Calculated properties

crystal; space group; functional; result
Ba2LaSbO6; No. 12; DFT-r2SCAN; "mean atoms-in-molecules (AIM) basin volume for Ba 23.8 Å^3; mean atoms-in-molecules (AIM) basin volume for La 17.5 Å^3; mean atoms-in-molecules (AIM) basin volume for Sb 8.9 Å^3; mean atoms-in-molecules (AIM) basin volume for O 14.6 Å^3"
Rb2CaH2F2; No. 139; DFT-r2SCAN; "mean atoms-in-molecules (AIM) basin volume for Rb 27.8 Å^3; mean atoms-in-molecules (AIM) basin volume for Ca 12.9 Å^3; mean atoms-in-molecules (AIM) basin volume for H 14.3 Å^3; mean atoms-in-molecules (AIM) basin volume for F 19.2 Å^3"
K2GeTeO6; No. 146; DFT-r2SCAN; "mean atoms-in-molecules (AIM) basin volume for K 18.1 Å^3; mean atoms-in-molecules (AIM) basin volume for Ge 6.4 Å^3; mean atoms-in-molecules (AIM) basin volume for Te 8.9 Å^3; mean atoms-in-molecules (AIM) basin volume for O 14.9 Å^3"
Cs2SrBr3Cl; No. 71; r2SCAN+rVV10; "mean atoms-in-molecules (AIM) basin volume for Cs 42.1 Å^3; mean atoms-in-molecules (AIM) basin volume for Sr 18.0 Å^3; mean atoms-in-molecules (AIM) basin volume for Br 46.7 Å^3; mean atoms-in-molecules (AIM) basin volume for Cl 36.1 Å^3"